Simulation summary

Task: estimate the RPBE//rev-vdW-DF2 result for MoO((CH₃)₃CN)* decomposition to MoO* and (CH₃)₃CN* over Mo(321).
Answer: activation barrier from the adsorbed reactant 0.64 eV

Q: What does scalar-relativistic r2SCAN give for an isolated pair of neutral V and Cd atoms (lowest electronic state found, spin-unrestricted)?
A: The expectation value of S² (2 Å apart) is 8.76, the expectation value of S² (2.2 Å apart) is 8.76, the expectation value of S² (2.4 Å apart) is 8.76 and the expectation value of S² (2.6 Å apart) is 8.76.

Q: What does LAK ΔSCF on r2SCAN geometries give for an O atom (of a hydroxyl; neighbours In at 2.32 Å (which has 6 O), In at 2.34 Å (6 O), In at 2.36 Å (6 O); H at 0.972 Å; 0.97 Å from the defect) at interstitial H (charge +1; as a hydroxyl; nearest metals In at 2.6 Å, In at 2.6 Å, In at 2.7 Å, In at 3.1 Å and In at 3.3 Å) in amorphous oxide with a metal composition of In:Ga:Zn = 3:1:2 (remark: a learned potential made the glass; without the cell's charged background, about 0.2 eV higher per unit of positive charge)?
A: The core-level O 1s binding-energy shift (relative to its element's mean in the defect-free film) is 2.03 eV.

Task: estimate the scalar-relativistic ωB97M-V result for an isolated pair of neutral Sr and Y atoms (lowest electronic state found, relative to the separate atoms) (remark: not checked against measurements).
Answer: interaction energy (1.3 Å apart) 66.85 eV, interaction energy (1.4 Å apart) 46.64 eV, interaction energy (1.5 Å apart) 32.80 eV, interaction energy (1.6 Å apart) 23.13 eV, interaction energy (1.8 Å apart) 11.72 eV and interaction energy (2 Å apart) 6.208 eV

Q: What does B2GP-PLYP-D3(BJ)//ωB97X-D3(BJ) give for the splitting of a free SiI₄ molecule into neutral SiI₃ and I fragments (remark: not checked against measurements)?
A: The bond dissociation energy at 0 K is 2.79 eV.

Task: estimate the LAK on r2SCAN geometries result for an In atom (neighbours O at 2.05, 2.06 and 2.11 Å; nearest metal Zn at 3.16 Å; 1.77 Å from the defect) with the most spin in its sphere at an O vacancy (charge +1; the missing O was bonded to 2 In and 2 Zn; nearest metals In at 1.8 Å, In at 2.3 Å, Zn at 2.5 Å, Zn at 2.9 Å and Zn at 2.9 Å) in In-Zn-O in the amorphous phase (In:Zn at. ratio 1:3) (remark: not checked against measurements; a learned potential made the glass; it may ionize in a larger cell; the isotropic part lacks core polarization; this form is never the stable one in HSE06).
Answer: isotropic ¹¹⁵In hyperfine coupling 2799 MHz, principal ¹¹⁵In hyperfine value (smallest in size) 2721 MHz, principal ¹¹⁵In hyperfine value (middle in size) 2724 MHz and principal ¹¹⁵In hyperfine value (largest in size) 2953 MHz

Task: estimate the harmonic transition-state theory on rev-vdW-DF2 result for the elementary step HCOO* + * → HCO* + O* on Rh(211) (remark: this method missed its lab check on barriers).
Answer: log10 of the forward rate constant in s⁻¹ (200 °C) -2.3, log10 of the forward rate constant in s⁻¹ (300 °C) 0.3, log10 of the forward rate constant in s⁻¹ (400 °C) 2.0 and log10 of the backward rate constant in s⁻¹ (300 °C, per site at unit coverages) 3.5

Task: estimate the BEEF-vdW on rescaled rev-vdW-DF2 geometries result for atomic P on the Cu(111) surface (2.0 P atoms/nm², most stable site) (remark: the same calculation in rev-vdW-DF2 missed its lab check on pure metals).
Answer: adsorption energy (P taken from gaseous PH3 minus 3/2 H2, negative if exothermic) -0.19 eV